crystal, symmetry, theory, remark, top zone-centre optical mode [cm-1]
NbRuCoTi, "F-43m, No. 216", PET-OMat-S (machine-learned potential), not the ground state; without LO-TO splitting, 229